According to r2SCAN+rVV10, the reaction Hf-O + HCl → Hf-Cl + H-O of one molecule with one Hf-O bond in Hf$_{2}$Si$_{2}$O$_{5}$N$_{2}$ with an amorphous structure (at one 2.33 Å bond picked as typical, with the attacked Hf bonded to 5 O and 3 N, and the leaving O to 1 Si and 2 Hf at angles of 92° and 100° to the bond, before the molecule comes) (remark: a learned potential made the glass) has a Bader charge on the attacked Hf atom of 2.54 e and a QTAIM charge of the leaving O atom of -1.48 e.